Simulation summary

[DFT-r2SCAN] intermetallic SrAgIn2 (space group #166), (11-20) face, 4.7 Å film: surface energy σ = 0.7 J m-2
[r2SCAN+SOC] intermetallic Ba4MgIn (space group #123), (110) face, 9.0 Å film: surface energy σ = 0.4 J m-2
[MS-B86bl] S2Sc3Se (space group #71), (001) face, 22.2 Å film (remark: doubtful: it includes the strain energy of another functional's geometry): surface energy σ = 1.1 J m-2
[DFT-HSE06] intermetallic MgHf4Zn5 (space group #123), (110) face, 9.1 Å film (remark: doubtful: it includes the strain energy of another functional's geometry): surface energy σ = 1.6 J m-2
[DFT-r2SCAN] As4GeSnZn2 (space group #82), (100) face, 5.7 Å film: surface energy σ = 0.8 J m-2
[DFT-PBEsol] intermetallic Ta2Pd (space group #129), (001) face, 9.3 Å film: surface energy σ = 3.5 J m-2
[PET-OMAD-S (machine-learned potential)] intermetallic Ir2Rh (space group #164), (10-11) face, 11.0 Å film: surface energy σ = 3.0 J m-2
[DFT (LDA)] cerium aluminum germanide (CeAl2Ge2) (space group #164), (10-11) face, 9.7 Å film (remark: doubtful: it includes the strain energy of another functional's geometry): surface energy σ = 0.9 J m-2
[AM05] SrLa2 (space group I4/mmm), (110) surface, 5.3 Å film: surface energy σ = 0.8 J m-2
[DFT-PBEsol] intermetallic Pd4Ag5 (space group #139), (001) face, 7.9 Å film: surface energy σ = 1.5 J m-2
[DFT (LDA)] delafossite CuO2Y (space group #166), (10-10) face, 5.1 Å film (remark: doubtful: it includes the strain energy of another functional's geometry): surface energy σ = 2.0 J m-2
[rMS-RPBEl] cesium uranium bromide (Cs2UBr6) (space group #225), (111) face, 12.7 Å film (remark: doubtful: it includes the strain energy of another functional's geometry): surface energy σ = -0.1 J m-2
[HISS] intermetallic WRh3 (space group #59), (100) face, 10.8 Å film (remark: doubtful: it includes the strain energy of another functional's geometry): surface energy σ = 2.9 J m-2
[DFT-HSE06] scandium tungsten bismuth oxide (Sc2WBiO8) (space group #65), (010) face, 3.4 Å film (remark: doubtful: it includes the strain energy of another functional's geometry): surface energy σ = 0.9 J m-2
[DFT-r2SCAN] Ir8Pd (space group I4/mmm), (110) surface, 11.5 Å film: surface energy σ = 3.2 J m-2
[DFT-PBEsol] CrIr2Zn (space group P4/mmm), (110) surface, 5.8 Å film (remark: doubtful): surface energy σ = 2.9 J m-2
[DFT (LDA)] intermetallic LaCuGa3 (space group #107), (100) face, 6.4 Å film: surface energy σ = 1.3 J m-2
[PET-MAD-S 1.6 (machine-learned potential)] scandium titanium nitride (ScTi2N3) (space group #71), (010) face, 6.4 Å film: surface energy σ = 1.5 J m-2
[r2SCAN+SOC] ZrPS (space group P4/nmm), (100) surface, 5.3 Å film: surface energy σ = 1.2 J m-2
[DFT-HSE06] intermetallic PdNi4 (space group #139), (100) face, 8.9 Å film (remark: doubtful: it includes the strain energy of another functional's geometry): surface energy σ = 1.3 J m-2
[DFT-PBEsol] intermetallic Mg2CuAl (space group #99), (110) face, 8.5 Å film: surface energy σ = 0.9 J m-2
[DFT-HSE06] RbLi2F3 (space group I4/mmm), (100) surface, 7.7 Å film: surface energy σ = 0.4 J m-2
[DFT-HSE06] intermetallic CaMgAuIn (space group #12), (110) face, 4.1 Å film (remark: doubtful: it includes the strain energy of another functional's geometry): surface energy σ = 0.8 J m-2
[TM] intermetallic Zr5Ni2 (space group #15), (100) face, 7.6 Å film (remark: doubtful: it includes the strain energy of another functional's geometry): surface energy σ = 2.2 J m-2